DFT results

compound & case & functional & remark & result \\
\hline
formation of acac* and Si(CH$_{3}$)$_{2}$* from Si(CH$_{3}$)$_{2}$(OC(CH$_{3}$)(CHC(CH$_{3}$)(O)))* on the (0001) surface of ruthenium & acac: acetylacetonate & r2SCAN+rVV10//rev-vdW-DF2 & not checked against measurements & ΔE$_{rxn}$ (species adsorbed separately) 0.05 eV \\
the reaction SiH3SiH2SiH2* → SiH2SiH2* + SiH3* on Si-terminated TaSi2(10-12) & - & optB88-vdW//rev-vdW-DF2 & not checked against measurements; an adsorbate has partly split & ΔE$_{rxn}$ (species adsorbed separately) -0.75 eV \\
the reaction NH3* → NH2* + H* on Mo(110) precovered with 6.2 Br per nm² & 1.12 nm² cell & rev-vdW-DF2 & not checked against measurements & ΔE$_{rxn}$ (species adsorbed separately) -0.60 eV \\
glassy Hf$_{2}$Si$_{2}$O$_{5}$N$_{2}$ & reaction Si-N + NH3 → Si-NH2 + H-N of one molecule with one Si-N bond, at one Si–N bond (1.78 Å) chosen for its low-lying transition state, where the attacked Si has 2 O and 2 N neighbors and the leaving N has 1 Si and 3 Hf, at 98°, 112° and 136° to the bond & PBE0-D3(BJ) on r2SCAN+rVV10 geometries & the same calculation in r2SCAN+rVV10 missed its lab check on reaction energies; a learned potential made the glass; other bonds change too; the search is unsure in glasses with a metal & reaction energy relative to the gas-phase molecule and the pristine glass (negative = exothermic) -0.57 eV \\
amorphous InGaZnO4 with 6.9 OH per nm² & reaction [C4H9S]* + Ru(tmm)(CO)3 → [C4H9S]Ru(tmm)(CO)2* + CO (Ru(tmm)(CO)3 = tricarbonyl(trimethylenemethane)ruthenium) at a full inhibitor layer of butanethiol (bound by BuSH + OH* → C4H9S* + H2O; 5.2 per nm²), less one molecule per cell,, 1.16 nm² cell & r2SCAN+rVV10 & not checked against measurements; one patch of a glass that a learned potential made; the separated products may be too high; the slab has a lower form & overall reaction energy, separated reactants to separated products 1.14 eV \\
H-covered GaN(0001), strained by −3.0% in its plane & reaction H* + H* → H2(g) (recombinative desorption) at two neighbouring top atoms (Ga-H and Ga-H), H on three top atoms in four, 0.99 nm² cell & HSE06-D3(BJ)//r2SCAN+rVV10 & not checked against measurements & reaction energy including product desorption 2.57 eV; reaction energy with products still adsorbed 2.33 eV; energy of desorption of the gaseous product 0.24 eV \\
iodine abstraction by the Si-terminated CoSi$_{2}$(111) surface (SiIN(C(CH$_{3}$)(NCH(CH$_{3}$)$_{2}$))(CH(CH$_{3}$)$_{2}$)* → SiN(C(CH$_{3}$)(NCH(CH$_{3}$)$_{2}$))(CH(CH$_{3}$)$_{2}$)* + I*) & - & optB88-vdW//rev-vdW-DF2 & not checked against measurements & ΔE$_{rxn}$ (species adsorbed separately) -0.39 eV \\
CH$_{3}$C(C)NCCH* → CH$_{3}$C(C)NC* + CH* on Co/Si-terminated CoSi(100) & - & RPBE//rev-vdW-DF2 & not checked against measurements & ΔE$_{rxn}$ (species adsorbed separately) 0.18 eV \\
bare W(110) & reaction [C2H5O]* + Hf(MeCp)2Me(OMe) → Me* + [C2H5O]Hf(MeCp)2(OMe) (Hf(MeCp)2Me(OMe) = methoxo(methyl)bis(methylcyclopentadienyl)hafnium) at a full inhibitor layer of ethanol (bound by EtOH → C2H5O* + ½ H2; 6.7 per nm²), 1.48 nm² cell & r2SCAN+rVV10 & not checked against measurements & reaction energy before product desorption, relative to the separated reactants -0.42 eV \\
bond-breaking step that turns adsorbed CH$_{3}$C(O)CHCCH$_{2}$ into adsorbed CH$_{3}$CCHCCH$_{2}$ plus oxygen adatom on Al/Sc-terminated Al$_{3}$Sc(111) & - & r2SCAN+rVV10//rev-vdW-DF2 & not checked against measurements & ΔE$_{rxn}$ (species adsorbed separately) -1.53 eV \\
clean (11$\bar{2}$0) face of GaN & reaction Ge (adatom) + Ga (top layer) → Ge (top layer) + Ga (adatom) (an adatom's exchange into the top layer), surface cell area 1.14 nm² & HSE06-D3(BJ)//r2SCAN+rVV10 & not checked against measurements & reaction energy -0.56 eV \\
dissociation of adsorbed AlH(CH$_{3}$)I into Al(CH$_{3}$)I* and H* on Al-terminated Al$_{3}$Ta(110) & - & rev-vdW-DF2 & this method puts whole depositions too far uphill & ΔE$_{rxn}$ (species adsorbed separately) 0.63 eV \\
the reaction Al(CH3CH(CH2)CH3)(Me-amd)* → Al(CH3CH(CH2)CH3)* + Me-amd* on Al/Ni-terminated NiAl(110) & Me-amd: N,N'-dimethylacetamidinate & optB88-vdW//rev-vdW-DF2 & this method puts whole depositions too far uphill & ΔE$_{rxn}$ (species adsorbed separately) 0.53 eV \\
reaction Ti(CH3CH(CH3)O)2(NH2)* → Ti(CH3CH(CH3)O)2(NH)* + H* on N/Ti-terminated TiN(100) & - & optB88-vdW//rev-vdW-DF2 & this method puts whole depositions too far uphill & ΔE$_{rxn}$ (species adsorbed separately) 0.41 eV \\
dissociation of adsorbed AlHF$_{2}$ into AlHF* and F* on Al-terminated RuAl(100) & - & RPBE//rev-vdW-DF2 & this method puts whole depositions too far uphill & ΔE$_{rxn}$ (species adsorbed separately) 0.37 eV \\
a-Si$_{3}$N$_{4}$ with 4.3 NH$_{2}$/nm² and 4.3 NH/nm² & reaction C3H8Cl2NSi* + H* → C3H9Cl2NSi at a full inhibitor layer of trichloro(propyl)silane (bound by Si(nPr)Cl3 + H* → SiC3H7Cl2* + HCl; 2.6 per nm²), 1.16 nm² surface unit cell & r2SCAN+rVV10 & this method missed its lab check on layers' densities and losses; its edge-sharing tetrahedra may be unusually reactive; one patch of a glass that a learned potential made; other bonds change too; the slab has a lower form & heat of reaction at the DFT energy level (ΔE), to adsorbed products 2.23 eV; reaction energy ΔE, products fully separated 3.14 eV; energy required to desorb the gaseous product 0.91 eV \\
HCOOH* fragmentation step giving HCO* + OH* on an Ni(111) slab & - & r2SCAN+rVV10//rev-vdW-DF2 & not checked against measurements & ΔE$_{rxn}$ (species adsorbed separately) -0.48 eV \\
surface reaction cyclo[CH(SiH$_{2}$)CHCHCHCH](ads) → Cp(ads) + SiH$_{2}$(ads) on Si-terminated TiSi(210) (b < c < a setting) & - & r2SCAN+rVV10//rev-vdW-DF2 & not checked against measurements & ΔE$_{rxn}$ (species adsorbed separately) -0.46 eV \\
bond-breaking step that turns adsorbed CH$_{3}$N(CH$_{2}$)CH$_{2}$ into adsorbed CH$_{3}$N(CH)CH$_{2}$ plus hydrogen adatom on Al/Ir-terminated IrAl(110) & - & optB88-vdW//rev-vdW-DF2 & not checked against measurements & ΔE$_{rxn}$ (species adsorbed separately) -0.14 eV \\
amorphous HfO$_{2}$ with 6.7 OH/nm² & reaction O-[C3H7Cl2Si]* + HfCp(NMe2)3 → O-Hf(C5H5)(NMe2)2* + [C3H7Cl2Si]NMe2* (HfCp(NMe2)3 = (cyclopentadienyl)tris(dimethylamido)hafnium) at a full inhibitor layer of trichloro(propyl)silane (bound by Si(nPr)Cl3 + H* → SiC3H7Cl2* + HCl; 2.5 per nm²), less one molecule per cell,, 1.19 nm² surface unit cell & r2SCAN+rVV10 & not checked against measurements; one patch of a glass that a learned potential made; other bonds change too & reaction energy before product desorption, relative to the separated reactants -0.86 eV \\
amorphous Al$_{2}$O$_{3}$ with 7.2 OH/nm² & reaction O-[C6H15Si]* + MoCl5 → O-MoCl4* + [C6H15Si]Cl at a full inhibitor layer of butyl(dimethylamino)dimethylsilane (bound by SiMe2(nBu)(NMe2) + H* → SiC6H15* + C2H7N; 2.7 per nm²), 1.11 nm² surface unit cell & HSE06-D3(BJ)//r2SCAN+rVV10 & not checked against measurements; one patch of a glass that a learned potential made; the slab has a lower form & reaction energy before product desorption, relative to the separated reactants -0.39 eV \\
unpassivated, adsorbate-free p(2x2) Si(100) with asymmetric surface dimers & reaction PH2(tBu) → PH(tBu)* + H* (PH2(tBu) = (tert-butyl)phosphine), 1.18 nm² surface unit cell & HSE06-D3(BJ)//r2SCAN+rVV10 & not checked against measurements & ΔE$_{r}$ for forming the adsorbed products from the non-interacting reactants, with the surface annealed -2.40 eV \\
the reaction CH3NC* → CH2NC* + H* on Ru/Si-terminated CsCl-type RuSi(110) & - & r2SCAN+rVV10//rev-vdW-DF2 & not checked against measurements & ΔE$_{rxn}$ (species adsorbed separately) 0.79 eV \\
hydrogenated amorphous silicon carbonitride (SiCN:H) with 39% H (modelled as Si36N22C28H54) & reaction Si-CH3 + NH3 → Si-NH2 + CH4 of one molecule with one Si-CH3 bond, at one 1.87 Å bond picked as typical, with the attacked Si bonded to 1 N and 3 C, and the leaving C to 3 H and 1 Si at angles of 105°, 113° and 116° to the bond & r2SCAN on r2SCAN+rVV10 geometries & the same calculation in r2SCAN+rVV10 missed its lab check on reaction energies; the glass is a bond-switching model & E$_{products}$ − E$_{reactants}$ (free molecule and empty glass as reactants, byproduct removed to the gas phase) -0.85 eV \\
reaction W(CH3C(CH2)(CH3)N)((CH3)3CN)(N(CH3)2)2* → W((CH3)3CN)(N(CH3)2)2* + CH3C(CH2)(CH3)N* on Si-terminated tetragonal WSi2(112) & - & optB88-vdW//rev-vdW-DF2 & this method puts whole depositions too far uphill & ΔE$_{rxn}$ (species adsorbed separately) -0.96 eV \\
amorphous SiO$_{2}$ with 4.1 OH/nm² & reaction [C4H9O3P]H* + MoO2Cl2 → [C4H9O3P]MoO2Cl* + HCl at a full inhibitor layer of butylphosphonic acid (bound by BuPO3H2 + OH* → PC4H10O3* + H2O; 3.4 per nm²), 1.45 nm² surface unit cell & r2SCAN+rVV10 & not checked against measurements; a chelated product may be lower; one patch of a glass that a learned potential made; the slab has a lower form & reaction energy before product desorption, relative to the separated reactants -0.50 eV; overall reaction energy, separated reactants to separated products -0.33 eV \\
decomposition of surface-bound SiF to F* and Si* on Si-terminated NiSi$_{2}$ (111) & - & RPBE//rev-vdW-DF2 & not checked against measurements & ΔE$_{rxn}$ (species adsorbed separately) -0.66 eV \\
splitting of surface-bound TiF$_{2}$ into surface-bound TiF and one fluorine adatom on the silicon/titanium-terminated (131) face of C54 TiSi$_{2}$ (a-axis shortest, c-axis longest) & - & optB88-vdW//rev-vdW-DF2 & this method puts whole depositions too far uphill & ΔE$_{rxn}$ (species adsorbed separately) 0.93 eV \\
bond-breaking step that turns adsorbed HCO into adsorbed CO plus hydrogen adatom on Al/Rh-terminated RhAl(110) & - & optB88-vdW//rev-vdW-DF2 & not checked against measurements & ΔE$_{rxn}$ (species adsorbed separately) -0.91 eV \\
Al(CH$_{3}$)Cl$_{2}$* → Al(CH$_{3}$)Cl* + Cl* on Cu(111) & - & r2SCAN+rVV10//rev-vdW-DF2 & this method puts whole depositions too far uphill & ΔE$_{rxn}$ (species adsorbed separately) 0.15 eV \\
reaction SiH2SiH2* → 2 SiH2* on Ni-terminated δ-Ni2Si(100) (axes b < a < c) & - & r2SCAN+rVV10//rev-vdW-DF2 & not checked against measurements & ΔE$_{rxn}$ (species adsorbed separately) -0.06 eV \\
CH$_{3}$C(O)$_{2}$CHC(CH$_{3}$)O + O → CH$_{3}$C(O)$_{2}$CHC(CH$_{2}$)O + OH reaction with all species adsorbed on Rh(211) & - & RPBE//rev-vdW-DF2 & not checked against measurements & ΔE$_{rxn}$ (species adsorbed separately) -0.43 eV \\